First-principles data

| crystal | space group | system | theory | remark | result |
|---|---|---|---|---|---|
| Ru<sub>2</sub>CoAl<sub>2</sub> (001) | No. 139 | 14.0 Å slab | HSE06 hybrid DFT | doubtful: it includes the strain energy of another functional's geometry | specific surface energy 1.27 J/m2 |
| RbLaS2 (11-20) | R-3m | d_slab = 8.5 Å | r2SCAN meta-GGA | - | E<sub>vac</sub> − E<sub>CBM</sub> 1.56 eV |
| Ca2ScPt7P3 | I-4m2 | neutral Ne interstitial, 26-atom cell | r2SCAN meta-GGA | - | average DOS within approximately ±0.4 eV of the Fermi level 0.307 states/eV per atom |
| Ni<sub>5</sub>ZnP | No. 123 | tellurium on the phosphorus site (Te<sub>P</sub>), 1 out of 4 | r2SCAN meta-GGA | - | substitution energy E<sub>sub</sub> 2.74 eV |
| Co<sub>2</sub>IrNi<sub>3</sub>GeSi<sub>5</sub> | No. 25 | - | MACE-MPA-0 (machine-learned potential) | - | mean atomic volume 12.1 A^3/atom |
| Pd<sub>6</sub>SnTe<sub>2</sub> (100) | No. 107 | 4.0 Å slab | r2SCAN meta-GGA | doubtful | work function φ 4.76 eV |
| Cs<sub>2</sub>SiH<sub>6</sub> (11-20) | No. 164 | 5.7 Å slab | PBEsol+D3 | doubtful: it includes the strain energy of another functional's geometry | specific surface energy 0.40 J/m2 |
| ordered Zr<sub>0.8</sub>Ti<sub>0.2</sub>O | No. 12 | - | r2SCAN meta-GGA | - | E<sub>form</sub> -2.73 eV per atom |
| Y<sub>2</sub>NiPd<sub>7</sub>P<sub>4</sub> | No. 2 | near pair | r2SCAN meta-GGA | - | minimum distance between the two nickel atoms 2.748 angstrom |
| V<sub>3</sub>Ru (001) | No. 63 | 4.2 Å slab | HSE06 hybrid DFT | - | average DOS within approximately ±0.2 eV of the Fermi level 0.829 states/eV per atom |
| ordered Zr<sub>0.5</sub>Ti<sub>0.5</sub>Se<sub>2</sub> | No. 10 | tantalum on the titanium site (Ta<sub>Ti</sub>), 1 out of 4 | rev-vdW-DF2 | - | average DOS within approximately ±0.4 eV of the Fermi level 0.370 states/eV per atom |
| Cs<sub>2</sub>CuAuCl<sub>6</sub> (100) | No. 139 | 3.6 Å slab | HSE06 hybrid DFT | - | ionisation energy 6.43 eV |
| Mn<sub>3</sub>Sn | - | film, in (10-10) orientation,, thickness ≈ 9 Å, Pb substituted for the outermost Sn | DFT (PBEsol) | doubtful | theoretical band gap E<sub>g</sub> 0.00 eV |
| ZrCoNiSn (110) | No. 216 | 11.0 Å slab | DFT-LDA | doubtful: it includes the strain energy of another functional's geometry | specific surface energy 1.74 J/m2 |
| NaMnBi | No. 129 | neutral bismuth vacancy defect (Vac<sub>Bi</sub>), 24-atom host supercell, chemical potentials taken from the elemental phases | r2SCAN meta-GGA | doubtful: it includes the strain energy of another functional's geometry | ΔE<sub>f</sub> 2.67 eV |
| Sn<sub>6</sub>B<sub>3</sub>O<sub>9</sub>Br<sub>2</sub>Cl | No. 146 | - | HSE06 hybrid DFT | - | m<sub>e</sub>* 0.82 mₑ |
| Sc6As5Se | C2/m | (010) surface, 5.7 Å film | r2SCAN meta-GGA | - | specific surface energy 1.65 J/m2 |
| CuAuSn | F-43m | (110) surface, 4.3 Å film | DFT (PBEsol) | - | theoretical band gap E<sub>g</sub> 0.00 eV |
| alpha-mercury(II) sulfide | - | phosphorus on the sulfur site (P<sub>S</sub>), 1 out of 12 | r2SCANh | - | theoretical E<sub>LUMO</sub> − E<sub>HOMO</sub> 1.147 eV; total magnetization of the cell 1 μ_B; maximum local spin moment 0.323 μ_B |
| AsS<sub>2</sub> | - | two-dimensional (2D) nanosheet | vdW-DF-C09 | - | ionisation energy 5.46 eV |
| GdCoC2 | Cc | - | PBEsol+DMFT | - | largest persistent d-electron local moment in the paramagnet 0.110 μ_B; largest equal-time local magnetic moment of any d shell 1.414 μ_B; mass enhancement m*/m 1.206 |
| W<sub>3</sub>VS<sub>5</sub>Se<sub>3</sub> | No. 156 | neutral native vanadium interstitial, supercell size: 36 atoms | r2SCAN+D3(BJ) | doubtful | average DOS within approximately ±0.4 eV of the Fermi level 0.242 states/eV per atom; spin polarisation in the vicinity of the Fermi level 14.93 %; total magnetization of the cell 1.536 μ_B; maximum local spin moment 1.980 μ_B |
| Sr<sub>2</sub>Pd<sub>4</sub>P<sub>3</sub>Sb | No. 115 | - | vdW-DF2 | - | average DOS within approximately ±0.4 eV of the Fermi level 0.496 states/eV per atom |
| Ca<sub>2</sub>Ni<sub>3</sub>CuGa<sub>4</sub> | No. 115 | - | HISS | - | average DOS within approximately ±0.4 eV of the Fermi level 0.384 states/eV per atom |
| VWTaC<sub>3</sub> (11-20) | No. 156 | 9.2 Å slab | PET-OMAD-S (machine-learned potential) | - | specific surface energy 2.92 J/m2 |
| LaYAl<sub>2</sub> | No. 225 | neutral boron interstitial defect (B<sub>i</sub>), supercell size: 32 atoms | r2SCAN meta-GGA | - | maximum atomic displacement in the host lattice 0.167 angstrom |
| CuGe<sub>2</sub>P<sub>3</sub> (010) | No. 9 | 17.0 Å slab | PBEsol+D3(BJ) | doubtful: it includes the strain energy of another functional's geometry | specific surface energy 1.22 J/m2 |
| Pd<sub>8</sub>ZnIn<sub>2</sub> (110) | No. 12 | 11.7 Å slab | HSE06 hybrid DFT | - | work function φ 4.41 eV |
| AuAg2In | P-3m1 | (10-10) surface, 13.1 Å film | HSEsol | - | theoretical band gap E<sub>g</sub> 0.00 eV |
| ordered In<sub>0.5</sub>Sc<sub>0.5</sub>N | No. 26 | neutral scandium vacancy defect (Vac<sub>Sc</sub>), supercell size: 32 atoms | r2SCAN meta-GGA | doubtful: two programs disagree under PBEsol | maximum local spin moment 0.579 μ_B |
| Ce<sub>4</sub>N<sub>2</sub>Se<sub>3</sub> | - | film, in (110) orientation,, ca. 8 Å thick | DFT (PBEsol) | - | total magnetic moment per atom 0.38 Bohr magnetons per atom |
| HfTiTa<sub>2</sub>Ge<sub>2</sub> | No. 107 | - | HSE06 hybrid DFT | doubtful: it includes the strain energy of another functional's geometry | E<sub>form</sub> -0.59 eV per atom |